Within DFT (r2SCAN), Sr2RuAgN (space group P4/mmm) (remark: doubtful) is found to have an electron-phonon resistivity at 300 K of 10 μΩ·cm.
CaPb3Te2Br4 (space group No. 6) was studied in TASK, where its electron effective mass m* equals 0.46 m0.
Ca3ZnAg2 (space group No. 123) was studied in MS2, where its density of electronic states g(E) within roughly 0.2 eV on either side of the Fermi level equals 0.749 states/eV per atom.
Ru2Co3Ag (space group No. 123) was studied in DFT (LDA), where its volume per atom equals 12 Å^3/atom.
Sc6Sn2O (space group No. 225) was studied in hybrid DFT (HSE06), where its density of electronic states g(E) within roughly 0.2 eV on either side of the Fermi level equals 0.955 states/eV per atom.
AlB2PAs2 (space group Imm2) was studied in SCAN, where its electron effective mass m* equals 0.36 m0.
Ca3Sn2PbTe6 (space group No. 12) (+1% (001) biaxial strain) was studied in DFT (r2SCAN) (remark: without LO-TO splitting), where its highest Γ-point phonon frequency equals 161 cm^-1.
CuAuIn (space group Imma) was studied in PET-OMat-S (machine-learned potential), where its lowest optical-branch frequency at the BZ center (negative for an imaginary mode) equals -29.59 cm^-1.